DFT results

monoclinic iron(III) oxide (space group C2/c) | r2SCAN+U | density: 4.85 g/cm3 | E<sub>compound</sub> − E<sub>competing</sub> phases: 39 meV atom⁻¹ [expt.: Fe2O3 (haematite, R-3c): density 5.2 g/cm³]